1. S at the Σ17 (530)[001] symmetric tilt boundary in bcc Mo, areal solute density 1/0.87 nm⁻²: DFT (r2SCAN) (remark: this method missed its lab check) solute segregation energy to the lowest-energy site from a substitutional site in bulk Mo (negative if bound) -2.52 eV